Calculated properties

Within r2SCAN+rVV10, a 4-atom Nb cluster on bare GaAs(110) (lowest flat-lying form) (remark: the flat form isn't level) is found to have a minimum Nb-Nb interatomic distance in the cluster of 2.56 Å, a shortest bond length to surface As of 2.62 Å, a cluster charge by Bader (QTAIM) partitioning of 2.55 e, a Hirshfeld-partitioned net spin moment on the supported cluster of 0.1 Bohr magnetons and an E_adh (vs. isolated cluster at its as-adsorbed geometry, positive if bound) of 9.35 eV.
Within DFT-PBEsol, the Cr–vacancy pair (CrNi–VNi) in Ni (in the lowest-energy configuration along its migration path) (remark: a rival form or path lies close; the same calculation in RPBE missed its lab check) is found to have a trace of the relaxation volume tensor of -3.3 Å³.
the first transition state of the Si-N bond-breaking wet-etch reaction of Si(NH2)2(OH)-N(SiH3)2 (SiN_x cluster model) with aqueous H2PO4⁻ (3 further explicit waters, etchant at 1 mol/L, associative path; at this point: Si-O forms) was studied in ωB97M-V/SMD//B3LYP-D4, where its Si(central)–N(leaving) Wiberg index equals 0.73, its IAO net charge q(Si) of the central atom equals 1.78 e, its leaving-nitrogen IAO charge equals -1.34 e and its WBI(Si–O, forming) equals 0.16.
Ga single atom on defective free-standing 1H-MoSe2 monolayer with a four-atom vacancy (1 Mo + 3 neighbouring Se) cut from the upper side was studied in r2SCAN+rVV10 (remark: this method missed its lab check), where its binding strength at the deepest site, measured from the isolated atom (positive if bound) equals 3.29 eV, its E_TS − E_free atom for penetration through the sheet equals -2.41 eV, its energy change on moving one Ga atom from the bulk to its most stable site equals -0.26 eV, its relative energy of the pass-through transition state (zero: Ga atom in its bulk) equals 0.62 eV, its most favorable site energy, adatom on the perfect sheet as reference equals -2.05 eV and its energy relative to an adatom on the pristine sheet at the transition state for passing through equals -1.17 eV.
Within DFT (r2SCAN), an O atom (bonded to 3 In; 2.79 Å from the defect) at an O vacancy holding two H (charge 0; as two H on metals; the missing O was bonded to 4 In; nearest metals In at 2.1 Å, In at 2.2 Å, In at 2.4 Å, In at 2.9 Å and In at 3.9 Å) in amorphous In2O3 (remark: not checked against measurements; a learned potential made the glass; with the core hole its sign may differ) is found to have a ΔE_B(O 1s, initial state) with respect to the pristine-film O average of -0.19 eV and a ΔE_B(O 1s, initial state) with respect to the same site in the defect-free cell of 0.30 eV.
N incorporated on the O sublattice (NO) in anatase TiO2 (overall spin moment 1 μB when the defect charge is 0, 0 μB when it is -1) was studied in r2SCAN + one-dimensional multiphonon theory with HSE06 coupling (remark: one charge is never the lowest (negative U); the host also self-traps holes; from an extrapolated curve; other routes probably dominate; such values missed their lab check badly, and real capture can be far faster), where its hole-capture cross section of the -1 charge state at 300 K, direct multiphonon process equals 2.1e-14 cm².
Within r2SCAN+rVV10//rev-vdW-DF2, H abstraction from CH3CH(CH3)OH* forming CH3C(CH3)OH* and H* on Rh(111) functionalized with 1.9 acac per nm² (1.57 nm² cell, acac: acetylacetonate) (remark: the same calculation in rev-vdW-DF2 missed its lab check on clean surfaces' barriers; the barrier may be too high, as the path starts above the reactants' lowest state; the slab's lower magnetic state isn't used; the clean surface's cell may differ in width) is found to have a ΔΔE_TS (covered − clean, each vs. gas phase) of 0.11 eV.
H at an interstitial site in amorphous In-Hf oxide (In:Hf = 5:1 at. ratio) (independent structural model 3 with 155 atoms) was studied in HSE06 (relaxed in HSE06) (remark: a learned potential made the glass; the activation energy is too high, to judge by measurements on In-Ga-Zn oxides), where its percolation threshold energy for long-range hopping above the most stable site, charge state +1 equals 1.25 eV.
gaseous GaCl(AsH3) (name: (arsine)chlorogallium) was studied in binary-encounter-Bethe (BEB) theory on G0W0 levels//ωB97X-D3(BJ) (remark: not checked against measurements), where its Maxwellian EII rate coefficient at kT_e = 2 eV equals 5.2e-16 m³/s, its Maxwellian EII rate coefficient at kT_e = 3 eV equals 3.9e-15 m³/s, its Maxwellian EII rate coefficient at kT_e = 5 eV equals 2.3e-14 m³/s and its Maxwellian EII rate coefficient at kT_e = 10 eV equals 1.1e-13 m³/s.
Within harmonic transition-state theory on RPBE//rev-vdW-DF2, the reaction Si2H6* → 2 SiH3* on Co/Si-terminated CoSi(100) precovered with 1.3 iPr-amd per nm² (1.56 nm² cell, iPr-amd: N,N'-diisopropylacetamidinate) (remark: the barrier may be too high, as the path starts above the reactants' lowest state) is found to have a lg(k_rev/s⁻¹) at 300 °C, site-normalised, unit coverages of -3.4 and a log₁₀ of the reaction probability per gas-surface collision at 300 °C, without blocking by the layer of -8.6.
An O atom (bonded to 1 In, 2 Ga and 1 Zn; 2.86 Å from the defect) at an O vacancy holding two H (charge 0; as two H on metals; the missing O was bonded to 1 In, 1 Ga and 1 Zn; nearest metals Zn at 1.8 Å, Ga at 2.1 Å, In at 2.6 Å, Ga at 3.1 Å and Ga at 3.2 Å) in amorphous InGaZnO_x (In/Ga/Zn molar ratio 1/2/1) was studied in DFT (r2SCAN) (remark: such values missed their lab check; a learned potential made the glass), where its ¹⁷O quadrupole coupling constant (C_Q) equals 2.63 MHz and its η_Q equals 0.67.
The Hf-vacancy pair (HfGa–VO) in β-Ga2O3 in No. 12 (mean bond lengths 2.00 Å to the 6 O neighbours of the Ga site and 1.87 Å to the 3 Ga neighbours of the O site, net magnetization 1 μB at charge +2 and 0 μB at charge +1, metastable configuration of charge +2) was studied in DFT (r2SCAN) (remark: one charge is never the lowest (negative U); the pair isn't bound at some charges; the host also self-traps holes; from an extrapolated curve; such barriers missed their lab check, and real ones can be far lower), where its classical activation energy for hole capture at charge +1, from the CC diagram equals 0.05 eV and its activation barrier for capture of a hole at charge +1, Marcus model equals 0.06 eV.
a Ga vacancy near the interface of SiO2 on the polar faces of Al0.25Ga0.75N (1.2 Å into the Al0.25Ga0.75N from interface 2, the N face, (000-1), of Al0.25Ga0.75N against SiO2, at a site bonded to 4 N) was studied in TASK (remark: one site in one model; the defect moves or rebonds away from this site; not converged with the cell's size; an unsure charge correction; the same calculation in HSE06 missed its lab check), where its effective U for charge state -2 equals 0.33 eV.
Within r2SCAN ΔSCF on r2SCAN+rVV10 geometries, a C atom (in C4H10AlO; bonded to 3 H and C; one of 2 alike) of the adsorbed product of the step O-H* + AlMe2(OiPr) → O-AlMe(OiPr)* + CH4 on a-Ta2O5 (4.7 OH/nm²) (θ = 0.79 nm⁻²) (remark: not checked against measurements; one small patch, and a learned potential made the glass; the surface is metastable, as it has a lower form; the product may have lower forms) is found to have a chemical shift of the C 1s binding energy against C with 3 H and one C as neighbours in the free AlMe2(OiPr) molecule of -0.97 eV, an initial-state part of the C 1s shift (relative to C bonded to 3 H and C in gaseous AlMe2(OiPr)) of -0.27 eV and a final-state effect on the C 1s binding-energy shift with respect to C bonded to 3 H and C in gaseous dimethylaluminum isopropoxide of -0.70 eV.
An ordered monolayer of the phosphonic acid C11H25O3P (R-PO(OH)2 → RPO3H* + H*, R = undecyl, H* on a surface anion) on uncoated wurtzite-phase ZnO (10-10) (2.98 molecules per square nanometre, with 1 in the computational cell) was studied in rev-vdW-DF2 (remark: not checked against measurements), where its average reaction energy per adsorbate (uncoated surface and gas as reference, negative = favourable) equals -3.96 eV and its ΔE_rxn per unit area (vs uncoated surface + gas, negative if exothermic) equals -11.8 eV/nm².
A C atom (in C2H6Si; bonded to 3 H and Si, and to Ta of the surface) of reacted SiMe3Cl (split into C2H6Si (on Ta), CH3 (on Ta) and Cl (on Ta)) on bare θ-TaN(0001), ending in Ta (θ = 1.12 nm⁻²) was studied in RPBE ΔSCF on r2SCAN+rVV10 geometries (remark: not checked against measurements; the surface is metastable, as it has a lower form; other products may be lower), where its C 1s core-level shift relative to C bonded to 3 H and Si in gas-phase SiMe3Cl (adsorbate-free surface's work function added) equals -1.32 eV.
An In atom (bonded to 6 O; 2.94 Å from the defect) at interstitial H (charge -1; as a hydroxyl; nearest metals Zn at 2.4 Å, Zn at 2.4 Å, Zn at 2.5 Å, Zn at 2.8 Å and In at 2.9 Å) in amorphous In-Ga-Zn oxide (In:Ga:Zn = 1:1:2) was studied in DFT (r2SCAN) (remark: not checked against measurements; a learned potential made the glass; it may ionize in a larger cell; metals trap two of the electrons, and in HSE06 such forms are almost never as stable as charge +1; includes a lasting rearrangement of the glass; without the cell's charged background, about 0.2 eV higher per unit of positive charge; with the core hole its sign may differ), where its ΔE_B(In 1s, initial state) with respect to the pristine-film In average equals -0.10 eV and its ΔE_B(In 1s, initial state) with respect to the same site in the defect-free cell equals -0.12 eV.
Within HSE06 on r2SCAN geometries, Sr_i in a-SiBCN:H (8% H) (charge state 0, averaged over cells) (remark: not checked against measurements; the glass is a bond-switching model; the guest binds to a flaw of the glass in some cells) is found to have a migration barrier over 10 Å from the lowest-energy site of 2.59 eV.
The As-N pair (AsGe–NO) in rutile GeO2 in No. 136 (lowest-energy configuration for each charge state) was studied in DD-r2SCAN (remark: not checked against measurements), where its ε(+1/0) − E_v equals 2.28 eV, its pressure derivative of the (+1/0) level position above the valence-band maximum equals -3 meV/GPa and its pressure coefficient of E_C − ε(+1/0) equals 55 meV/GPa.
The etch step (*Ge)GeH3 + *Ge-H → *Ge + *Ge + GeH4(g) (GeH4 leaving, with a neighbour's H; once the site has reacted with 2 H2) on (111)-oriented germanium in which every top surface atom carries one H atom (1.25 nm² surface cell) was studied in r2SCAN+rVV10 (remark: this method missed its lab check on desorption; may include the relief of strain in an etched pit), where its ΔE for the reaction giving separated products equals 1.03 eV and its energy required to desorb the volatile reaction product equals 0.20 eV.
Within PBEsol on rescaled r2SCAN geometries, an unsupported 3.16-nm-thick nanosheet with (010) faces, made of orthorhombic HfSi2 in No. 63 (21-atomic-layer slab, Si-terminated on both sides, unrelaxed spacing of 2.10 Å to the subsurface Hf layer) (remark: this method missed its lab check on elements' work functions) is found to have a work function of 5.27 eV.
The F-vacancy pair (FO–VTi) in tetragonal SrTiO3 (defect charge -3, on the O site having 2 Ti neighbours at 1.96 Å and 4 Sr neighbours at 2.67–2.85 Å) was studied in DFT (r2SCAN), where its 4-atom average of the O net atomic charge (Bader) at 2.3 Å from the defect center equals -1.22 e, its 2-atom average of the Sr net atomic charge (Bader) at 2.7 Å from the defect center equals 1.63 e, its 2-atom average of the Sr net atomic charge (Bader) at 2.9 Å from the defect center equals 1.62 e, its QTAIM charge of a single Ti atom 3.0 Å away from the defect centre equals 2.27 e, its QTAIM charge of a single O atom 3.1 Å away from the defect centre equals -1.22 e and its 3-atom average of the O net atomic charge (Bader) at 3.4 Å from the defect center equals -1.32 e.
Within transition-state theory on rev-vdW-DF2//r2SCAN+rVV10, the reaction 2 N (adatoms) → N2(g) (desorption of a group V dimer) at two adatoms in neighbouring hollows (bare N and bare N) on clean GaN(0001) with N adatoms, strained by −1.5% in its plane (not counting the cost of moving one adatom there from the 2×2 pattern, 1.02 nm² cell) (remark: not checked against measurements; a spin crossing wasn't calculated; a structure isn't fully relaxed; its electronic state is in doubt; the forward barrier counts from a state in which a bond has already changed; the path was followed in a higher electronic state) is found to have a log10 k_int (k_int in s⁻¹, from an intermediate) at 700 °C of -0.2, a log10 k_int (k_int in s⁻¹, from an intermediate) at 900 °C of 2.2 and a log10 k_int (k_int in s⁻¹, from an intermediate) at 1100 °C of 4.0.
(001)-oriented polar orthorhombic Hf0.5Zr0.5O2 (space group Pca2_1) between short-circuited titanium-terminated TiN(111) electrodes (8 cation planes thick, ordered alloy, rock-salt TiN strained to fit the film, abrupt single-domain model, polarization counted from cubic fluorite, polarized from bottom to top, with one added O atom between cation planes 4 and 5 from the bottom, one per 79 Å², neutral cell) was studied in r2SCAN+rVV10 (remark: not checked against measurements; the added atom left the layer that it was put in; the film became distorted at an interface), where its d_NN(O–Zr) for the added O, after relaxation equals 2.12 Å, its distance from the added O to the nearest O (after relaxation) equals 2.35 Å and its d_NN(O–Hf) for the added O, after relaxation equals 2.08 Å.